Calculated properties

When orthorhombic La₂CuAuZn₄Ge₂ (Amm2, orthorhombic) is calculated with HISS, the calculated E_gap is 0.00 eV.
We ran DFT (r2SCAN) on Ca2Sc2Si2O (I4/mmm) and found that its formation energy is -1.50 eV atom⁻¹.
We ran DFT (LDA) on Sn3CdO4 (Amm2) and found that its DOS within ~0.2 eV of EF is 0.078 states/eV per atom.
We ran DFT (LDA) on tetragonal TaVRu₂ (P4/mmm, tetragonal) (remark: without LO-TO splitting) and found that its top zone-centre optical mode is 257 1/cm.
We ran hybrid DFT (HSE06) on trigonal ZrNbCSn (P-3m1, trigonal) and found that its mean atomic volume is 16.7 Å³ per atom.
We ran PET-OMAD-S+D3(BJ) (machine-learned potential) on hexagonal RbGaPH (P6₃mc, hexagonal) (remark: without LO-TO splitting) and found that its top zone-centre optical mode is 1695 1/cm.
When orthorhombic MgHgS₂ (Pmn2₁, orthorhombic) (on the lattice of MgHgSe2) is calculated with hybrid DFT (HSE06) (remark: without LO-TO splitting), the top zone-centre optical mode is 329 1/cm.
When rhombohedral La₂AsTe (R3m, rhombohedral) is calculated with PBEsol+SOC, the DOS within ~0.2 eV of EF is 0.682 states/eV per atom and the average Fermi velocity is 2.993 10⁵ m/s.